Task: estimate the r2SCAN result for CaRhIn4 intermetallic [Pmma].
Answer: solar absorptance of a flat surface 40 %, −Re(ε)/Im(ε) at a wavelength of 532 nm 0.45, R at 532 nm 65 %, daylight transmittance at a film thickness of 10 nm 15 % and 532 nm reflectivity contrast between light polarizations 10 points